Computed values

r²SCAN+rVV10 on rev-vdW-DF2 geometries run on clean iridium (111) surface, ordered monolayer of the thiol C6H5F9S (R-SH → RS* + ½ H2, R = 1H,1H,2H,2H-perfluorohexyl), molecular coverage 2.62 nm⁻², 1 per periodic cell (remark: this kind of calculation missed its lab check; such changes were mostly too negative) finished: ΔΦ = -0.51 eV
r²SCAN+rVV10 on rev-vdW-DF2 geometries run on clean platinum (111) surface, ordered monolayer of the carboxylic acid C12H24O2 (R-COOH → RCOO* + ½ H2, R = undecyl), molecular coverage 5 nm⁻², 1 per periodic cell (remark: this kind of calculation missed its lab check; such changes were mostly too negative) finished: ΔΦ = -2.15 eV
optB88-vdW on rev-vdW-DF2 geometries run on clean (110) facet of RuAl, ordered monolayer of the phosphonic acid C12H11O3P (R-PO(OH)2 → RPO3H* + ½ H2, R = biphenyl-4-yl), molecular coverage 3.99 nm⁻², 2 per periodic cell (remark: this kind of calculation missed its lab check; r2SCAN+rVV10's magnetism here may be an artefact; such changes were mostly too negative; noisy by about 0.05 eV) finished: ΔΦ = -2.21 eV
BEEF-vdW on rev-vdW-DF2 geometries run on clean aluminum (111) surface, ordered monolayer of the alkyne C6H10 (R-C≡CH → RCC* + ½ H2, R = butyl), molecular coverage 4.15 nm⁻², 2 per periodic cell (remark: this kind of calculation missed its lab check; such changes were mostly too negative; a thicker slab binds a little more weakly) finished: ΔΦ = -1.07 eV